DFT results

Ti7In4 in R-3m, +1% strain along the [0001] axis, no transverse cell relaxation by MACE-MPA-0 (machine-learned potential) => ΔE vs. the undeformed cell 1.030 meV/atom, stress along the uniaxial loading direction (positive for tension) 1.691 GPa
Li2ZnTi3O8 in P213, (001) biaxial strain, ε = -0.8% by rigid-ion Morse (force field) => ΔE vs. the undeformed cell 0.770 meV/atom, mean in-plane stress σ∥ (positive = tensile) -1.480 GPa
Au5Zn3 in P4/mmm, (001) biaxial strain, ε = +0.5% by PET-MAD-S 1.6 (machine-learned potential) => ΔE vs. the undeformed cell 0.127 meV/atom, mean in-plane stress σ∥ (positive = tensile) 0.255 GPa
La3TaS7 in Cmcm, +3% biaxial strain in the (001) plane by PET-OMAD-S+D3(BJ) (machine-learned potential) => ΔE vs. the undeformed cell 12.66 meV/atom, mean in-plane stress σ∥ (positive = tensile) 2.869 GPa
CuNi2AuIn2 in Cmmm, +3% strain along the [001] axis, no transverse cell relaxation by PET-OMAD-S (machine-learned potential) => ΔE vs. the undeformed cell 8.744 meV/atom, stress along the uniaxial loading direction (positive for tension) 5.346 GPa
Pb5SnSe6 in P-3m1, +3% strain along the [0001] axis, no transverse cell relaxation by DFT (PBEsol) => ΔE vs. the undeformed cell 5.635 meV/atom, stress along the uniaxial loading direction (positive for tension) 2.229 GPa
Ba2SrWO6 in C2/m, (010) biaxial strain, ε = +1.5% by PET-OMAD-S (machine-learned potential) => ΔE vs. the undeformed cell 3.994 meV/atom, mean in-plane stress σ∥ (positive = tensile) 2.632 GPa
Ti2GeN in P63/mmc, sheared by +2.25% between the [0001] and [1-100] axes by SevenNet-l3i5 (machine-learned potential) => ΔE vs. the undeformed cell 1.325 meV/atom, τ 1.458 GPa